Calculated properties

Task: estimate the r2SCAN result for an In atom (bonded to 5 O at 2.06 to 2.30 Å) in amorphous InGaO_x (In/Ga = 1/1) (sample 2, generated by quenching, no defect introduced) (remark: such values missed their lab check, which had only other elements; a learned potential made the glass).
Answer: quadrupole coupling C_Q of ¹¹⁵In -308 MHz and field-gradient asymmetry η 0.69

Q: What does B2GP-PLYP-D3(BJ)//ωB97X-D3(BJ) give for the gas-phase dissociative ionization e⁻ + Zr(CF3)(OMe)3 → Zr(OMe)3⁺ + CF3 + 2 e⁻ (remark: not checked against measurements)?
A: The thermochemical threshold energy at 0 K is 9.07 eV.

Q: What does a collision-limit estimate on CCSD(T)//PBE0-D3(BJ) with Lindemann falloff give for the gas-phase reaction CH2CNH → CH2CN + H (remark: not checked against measurements)?
A: The log10 of an upper bound on the rate constant in s⁻¹ (300 °C, in 100 Pa of N2) is -11.9.

Task: estimate the PBE0-D3(BJ)//ωB97X-D3(BJ) result for gas-phase dissociative attachment (e + CF₃CH=CHF → F + CF₃CHCH⁻) (parent molecule: (E)-1,3,3,3-tetrafluoropropene) (remark: not checked against measurements).
Answer: thermochemical threshold energy at 0 K 3.81 eV

Task: estimate the r²SCAN+rVV10 result for the reaction O-H* + Ru(EtCp)2 → O-Ru(EtCp)* + EtCpH (Ru(EtCp)2 = bis(ethylcyclopentadienyl)ruthenium) at a full inhibitor layer of methanesulfonic acid (bound by MeSO3H + OH* → CH3SO3* + H2O; 3.4 per nm²) on amorphous SiO₂ with 4.1 OH/nm² (1.45 nm² periodic slab model) (remark: not checked against measurements; one patch of a glass that a learned potential made; the slab has a lower form).
Answer: reaction energy (from the separated reactants to the separated products) 1.71 eV

Q: What does ωB97X-D3(BJ) give for gaseous GeMeBr3 (name: tribromo(methyl)germane)?
A: The Hirshfeld charge on the Ge atom is 0.36 e, the Hirshfeld charge on the methyl ligand is -0.01 e and the Hirshfeld charge on each Br atom is -0.12 e.

Q: What does ωB97M-V//ωB97X-D3(BJ) give for the gas-phase dissociative ionization e⁻ + Hf(tBu)Cl3 → HfCl3 + tBu⁺ + 2 e⁻ (remark: not checked against measurements)?
A: The thermochemical threshold energy at 0 K is 9.60 eV.

Task: estimate the r²SCAN+rVV10//rev-vdW-DF2 result for RuO adsorbed on Ru(0001) precovered with 3.9 O per nm² (1.02 nm² cell) (remark: the same calculation in rev-vdW-DF2 missed its lab check on clean surfaces).
Answer: formation energy (against Ru(s), H2O(g) and H2(g)) 2.16 eV and change in adsorption energy from the clean surface (positive if weaker) 0.85 eV

Q: What does HSE06 give for Ni interstitial within a freestanding 1T-SnS₂ monolayer (remark: the same atoms are lower as another defect; such sites, shapes and spins missed their lab check)?
A: The distance from the Ni atom to its nearest neighbour, S (charge +2) is 2.20 Å, the Bader charge of the Ni atom (charge +2) is 0.74 e, the net spin moment (charge 0) is 0.0 μB, the distance from the Ni atom to its nearest neighbour, S (charge 0) is 2.34 Å and the Bader charge of the Ni atom (charge 0) is 0.11 e.

Q: What does HSE06 give for Nb in an interstitial position in diamond cubic elemental silicon [Fd3̄m, #227] (charge 0, spin 1/2, about C3v symmetry, nucleus: Si with 4 Si at 2.33 to 2.35 Å, 4.53 Å from the atom with the most spin, mean of 3 alike) (remark: sensitive to the k-mesh; the isotropic part lacks core polarization)?
A: The isotropic ²⁹Si hyperfine coupling a is -12.6 MHz and the axial ²⁹Si hyperfine coupling b (A∥ = a + 2b) is -0.48 MHz.

Task: estimate the ωB97M-V//ωB97X-D3(BJ) result for the gas-phase dissociative electron attachment e⁻ + ZnEt2(NH3) → ZnEt(NH3) + C2H5⁻ (remark: not checked against measurements).
Answer: thermochemical threshold energy at 0 K 3.15 eV

Q: What does r2SCAN give for an In atom (neighbours O at 2.06, 2.15, 2.18, 2.23 and 2.26 Å; nearest metal Zn at 3.03 Å; 2.23 Å from the defect) at an O vacancy (charge +1; the missing O was bonded to 2 In and 1 Zn; nearest metals In at 2.0 Å, Zn at 2.1 Å, In at 2.2 Å, In at 3.1 Å and In at 3.3 Å) in amorphous InZnO_x (In/Zn = 1/1) (remark: a learned potential made the glass; it may ionize in a larger cell; this form is never the stable one in HSE06)?
A: The net s spin on the atom (in its PAW sphere) is 0.006 electrons, the net p spin on the atom (in its PAW sphere) is 0.005 electrons and the net d spin on the atom (in its PAW sphere) is 0.004 electrons.